1. α-cristobalite SiO2(101) with 4.9 single silanols per nm², band of the torsion of OH bonded to Hf (one mode per cell) at the reacting site after the step Hf-O-H* + HfCl4 → Hf-O-HfCl3* + HCl (earlier: HfCl4 binds at O-H and loses Cl as HCl, then H2O replaces the grafted group's Cl with OH, releasing HCl (three times)), 1.6 nm² cell: PBEsol (remark: not checked against measurements; the product may have lower forms; less sure, as it couples to atoms that were held) per-cell infrared absorption intensity for light polarized normal to the surface 8.7 km/mol
2. otherwise H-passivated (110) surface of Si, band of the umbrella of SiH3 bonded to Si (one mode per cell) at the reacting site after the step Si2H6(g) → Si2H5* + H* (at two bonded surface atoms (bare Si and bare Si)), 1.3 nm² cell: PBEsol (remark: not checked against measurements; the product may have lower forms; rough, from few k-points) IIR per cell (in-plane, x + y) 280 km/mol
3. β-Si3N4(0001) with 6.0 NH2/nm² and 6.0 NH/nm², band of the wag of NH2 bonded to two Si (one mode per cell) at the reacting site after the step N-MoF5* + NH3 → N-MoF4(NH2)* + HF (earlier: MoF6 binds at N-H and loses F as HF; one surface proton had also moved), 1.5 nm² cell: PBEsol (remark: not checked against measurements; the product may have lower forms) per-cell infrared absorption intensity for light polarized normal to the surface 8.9 km/mol